{"compound": "SrAu5", "space_group": "F-43m", "method": "r2SCAN meta-GGA", "formation energy [eV per atom]": -0.45}
{"compound": "Br6CsPb2Rb", "space_group": "I-42m", "method": "r2SCAN+rVV10", "formation energy [eV per atom]": -1.45}